Crystal, Space group, Method, Result
NaMgBi, Cmc21, a switching path (energies and Berry phases in r2SCAN+rVV10), intrinsic coercive field 21.9 MV/cm; ideal switching-to-depolarizing field ratio Esw/E_dep (E_dep = P/ε_0) 12.86 %
Br₂Ge₃Se₂, Cm, r2SCAN+rVV10, theoretical density 4.78 g/cm³; cohesive energy 3.26 eV/atom
Cu₃SeTe₂, Pmmn, r2SCAN+rVV10, ΔEf -0.10 eV/atom
B₂O₁₂W₃, Cm, r2SCAN, theoretical density 5.47 g/cm³; E_compound − E_competing phases 40 meV atom⁻¹; cohesive energy 6.48 eV/atom